First-principles data

We ran r²SCAN+D3(BJ) on monoclinic ordered W₀.₂₅Mo₀.₇₅S₁.₅Se₀.₅ (space group Cm) (under 1.5 GPa pressure) (remark: doubtful) and found that its CBM effective mass is 0.56 m₀.
When Pb2TiSnO6 (space group P4/mmm) (on the lattice of Ca2TiSnO6) is calculated with mBJ (remark: doubtful), the CBM effective mass is 0.89 m₀.
We ran rev-vdW-DF2 on orthorhombic WO₂Cl₂ (space group Pmc2₁) (remark: doubtful) and found that its CBM effective mass is 0.65 m₀.
We ran PBE on orthorhombic ordered Sn₀.₇₅Si₀.₂₅O₂ (space group Cmmm) and found that its CBM effective mass is 0.21 m₀.
When NaLiS2 (space group P63/mmc) is calculated with PBEsol (remark: doubtful), the CBM effective mass is 0.91 m₀.
When Al4P3As (space group R3m) is calculated with PBEsol, the CBM effective mass is 0.32 m₀.
When unstrained SiC (4H, P63mc) is measured, the electron mass is 0.36 m_e (300 K). When 4H-SiC (space group P63mc) (-2.4% biaxial strain in the (0001) plane) is calculated with GFN1-xTB (tight binding), the CBM effective mass is 0.53 m₀.
We ran GLLB-SC on monoclinic Pb₃GeTe₄ (space group Cm) (under 3 GPa pressure) and found that its CBM effective mass is 0.29 m₀.
We ran PBEsol on monoclinic ordered Cd₀.₂Zn₀.₈O (space group Cm) ((001) plane strained biaxially by +1.6%) (remark: doubtful: the gap is so narrow that the bands may be inverted) and found that its CBM effective mass is 0.06 m₀.
We ran GFN1-xTB (tight binding) on rhombohedral ordered Sn₀.₁₂₅Si₀.₈₇₅C (space group R3m) ((0001) plane strained biaxially by -0.5%) and found that its CBM effective mass is 0.75 m₀.
We ran PBE on rhombohedral ScYBiAlO₆ (space group R3) and found that its CBM effective mass is 1.46 m₀.
When rhombohedral ordered InGa₀.₅Al₀.₅O₃ (space group R3) is calculated with r2SCAN, the CBM effective mass is 0.25 m₀.
When triclinic Al₂Ge₄O₁₁ (space group P-1) (-1% [010] uniaxial strain) is calculated with r²SCAN+D3(BJ), the CBM effective mass is 0.44 m₀.
When MgZn4SSe4 (space group Imm2) is calculated with PBE+D3(BJ), the CBM effective mass is 0.12 m₀.
When TiSiO4 (space group P2) (at 5 GPa) is calculated with PBEsol (remark: doubtful), the CBM effective mass is 2.82 m₀.
When MgCr2O4 (space group Fd-3m) is calculated with PBEsol (remark: not the ground state), the CBM effective mass is 1.00 m₀.